Computed values

r²SCAN+U run on NpEuO4 (space group R-3m, #166) finished: Re(ε) at 633 nm = 8.2, imaginary part of the dielectric constant at a wavelength of 633 nm = 2.1
r²SCAN+rVV10 run on Y6Sb2Te3Se (space group C2/m) finished: Re(ε) at 633 nm = 3.1, imaginary part of the dielectric constant at a wavelength of 633 nm = 4.3
DFT-r2SCAN run on NiVNb (space group Amm2, #38) finished: Re(ε) at 633 nm = -2.9, imaginary part of the dielectric constant at a wavelength of 633 nm = 30
DFT-r2SCAN run on TaPd6Sn (space group P4/mmm) finished: Re(ε) at 633 nm = 2.0, imaginary part of the dielectric constant at a wavelength of 633 nm = 32
DFT-r2SCAN run on Sc3Pd4Sn (space group P4/mmm) finished: Re(ε) at 633 nm = -4.0, imaginary part of the dielectric constant at a wavelength of 633 nm = 9.5
DFT-r2SCAN run on Zn3Mo3N (space group Fd-3m, #227) finished: Re(ε) at 633 nm = 15, imaginary part of the dielectric constant at a wavelength of 633 nm = 29
DFT-r2SCAN run on RuY2LaCa (space group P4/mmm, #123) finished: Re(ε) at 633 nm = -3.6, imaginary part of the dielectric constant at a wavelength of 633 nm = 14
r²SCAN+rVV10 run on ZnCdAsBr (space group R3m, #160) finished: Re(ε) at 633 nm = 9.7, imaginary part of the dielectric constant at a wavelength of 633 nm = 1.6
DFT-r2SCAN run on Mo2Pd3Pt (space group Pmm2) finished: Re(ε) at 633 nm = 4.7, imaginary part of the dielectric constant at a wavelength of 633 nm = 32
DFT-r2SCAN run on SnIr2Mg (space group Fm-3m, #225) finished: Re(ε) at 633 nm = 3.3, imaginary part of the dielectric constant at a wavelength of 633 nm = 16
DFT-r2SCAN run on SrSc4Al5 (space group P4/mmm) finished: Re(ε) at 633 nm = -0.40, imaginary part of the dielectric constant at a wavelength of 633 nm = 25
DFT-r2SCAN run on Sc4AuC2As (space group P-6m2) finished: Re(ε) at 633 nm = 14, imaginary part of the dielectric constant at a wavelength of 633 nm = 21
DFT-r2SCAN run on Ba3Pb2PaO9 (space group P-3m1) finished: Re(ε) at 633 nm = 4.7, imaginary part of the dielectric constant at a wavelength of 633 nm = 1.2
DFT-r2SCAN run on PtNa6Ge2 (space group R-3m, #166) finished: Re(ε) at 633 nm = -4.7, imaginary part of the dielectric constant at a wavelength of 633 nm = 6.2
DFT-r2SCAN run on Ga2Mo3VC2 (space group P3m1, #156) finished: Re(ε) at 633 nm = 3.9, imaginary part of the dielectric constant at a wavelength of 633 nm = 14
DFT-r2SCAN run on Al3Ni2MgLa2 (space group Cm, #8) finished: Re(ε) at 633 nm = -0.91, imaginary part of the dielectric constant at a wavelength of 633 nm = 20
DFT-r2SCAN run on Mg4In4Ga (space group I4/mmm) finished: Re(ε) at 633 nm = -39, imaginary part of the dielectric constant at a wavelength of 633 nm = 17
DFT-r2SCAN run on Ga2Cu3 (space group C2/m, #12) finished: Re(ε) at 633 nm = -16, imaginary part of the dielectric constant at a wavelength of 633 nm = 17
r²SCAN+rVV10 run on SrAg2AlSe4 (space group I222) finished: Re(ε) at 633 nm = 4.5, imaginary part of the dielectric constant at a wavelength of 633 nm = 2.0
DFT-r2SCAN run on SnZn3 (space group P-1, #2) finished: Re(ε) at 633 nm = -30, imaginary part of the dielectric constant at a wavelength of 633 nm = 36
DFT-r2SCAN run on Hf3Ti4TaN8 (space group R-3m) finished: Re(ε) at 633 nm = -13, imaginary part of the dielectric constant at a wavelength of 633 nm = 3.6
DFT-r2SCAN run on IrTi8Si2 (space group C2/m, #12) finished: Re(ε) at 633 nm = 1.2, imaginary part of the dielectric constant at a wavelength of 633 nm = 22
DFT-r2SCAN run on CuTbSb2 (space group P4/nmm, #129) finished: Re(ε) at 633 nm = 5.0, imaginary part of the dielectric constant at a wavelength of 633 nm = 17
DFT-r2SCAN run on Au3SiBi (space group Imma, #74) finished: Re(ε) at 633 nm = -5.3, imaginary part of the dielectric constant at a wavelength of 633 nm = 24
DFT-r2SCAN run on ordered ScSe0.2S0.8 (space group Immm, #71) finished: Re(ε) at 633 nm = -5.7, imaginary part of the dielectric constant at a wavelength of 633 nm = 2.5
r²SCAN+rVV10 run on NiCa2Si (space group R3m, #160) finished: Re(ε) at 633 nm = -4.5, imaginary part of the dielectric constant at a wavelength of 633 nm = 8.4
r²SCAN+rVV10 run on Rh4InTe8 (space group F-43m, #216) finished: Re(ε) at 633 nm = 8.8, imaginary part of the dielectric constant at a wavelength of 633 nm = 14
DFT-r2SCAN run on Pd3Ca2Ge4Si (space group P-4m2, #115) finished: Re(ε) at 633 nm = -2.3, imaginary part of the dielectric constant at a wavelength of 633 nm = 13
DFT-r2SCAN run on CuIrRh6 (space group P4/mmm, #123) finished: Re(ε) at 633 nm = -34, imaginary part of the dielectric constant at a wavelength of 633 nm = 33
DFT-r2SCAN run on AlNi5Si (space group P4/mmm, #123) finished: Re(ε) at 633 nm = -12, imaginary part of the dielectric constant at a wavelength of 633 nm = 21
DFT-r2SCAN run on AgSr2O2F2 (space group I4/mmm, #139) finished: Re(ε) at 633 nm = 0.44, imaginary part of the dielectric constant at a wavelength of 633 nm = 0.28
DFT-r2SCAN run on Ga3CuPt4Ca2 (space group P-4m2, #115) finished: Re(ε) at 633 nm = -7.6, imaginary part of the dielectric constant at a wavelength of 633 nm = 17